First-principles data

Within r2SCAN, an In atom (bonded to 5 O and 1 H; to 6 O without the defect; 1.98 Å from the defect) at an O vacancy holding two H (charge 0; as two H on metals; the missing O was bonded to 2 In and 1 Zn; nearest metals In at 2.0 Å, In at 2.4 Å, Zn at 3.2 Å, Ga at 3.3 Å and Ga at 3.6 Å) in InGaZnO4 (amorphous) (remark: not checked against measurements; a learned potential made the glass; with the core hole its sign may differ) is found to have a ΔE_B(In 1s, initial state) with respect to the pristine-film In average of 0.16 eV and an initial-state ΔBE(In 1s) vs. the same atom without the defect of 0.16 eV.